Crystal & Case & Method & Remark & Estimated outward kinetic energy of the ejected HfF$_3$O after a recoil of 25.7 eV [eV] & Estimated outward kinetic energy of the ejected HfF$_3$O after a recoil of 28.06 eV [eV] & Estimated outward kinetic energy of the ejected HfF$_3$O after a recoil of 30.76 eV [eV] \\
\hline
amorphous HfO$_2$ (6.7 OH per nm²) after substitution of F for OH at 6.7 per nm² & recoil ejection of HfF from the surface, Hf at z$_{top}$ − 3.49 Å (z$_{top}$ = highest atom), HfF kicked as one unit along the outward normal with its shared ligands, bonded to the surface via 4 Hf-O, 2 Hf-F and 1 F-Hf, A = 1.19 nm², T = 0 K & r²SCAN molecular dynamics & not checked against measurements; a learned potential made the glass & 1.06 & 3.22 & 4.72 \\